Pd$_{8}$Cu in I4/mmm, (110) facet, 17.3 Å film by HSE → work function 5.06 eV
Ca$_{2}$NiCuSn$_{4}$ in Amm2, (010) facet, 8.7 Å film by DFT-LDA → work function 3.93 eV
SrIr$_{4}$Ga$_{2}$Ge$_{4}$ in I-42m, (001) facet, 4.5 Å film by HISS → work function 4.99 eV
Co$_{3}$Ga in I4/mmm, (100) facet, 5.4 Å film by r2SCAN+rVV10 → work function 4.41 eV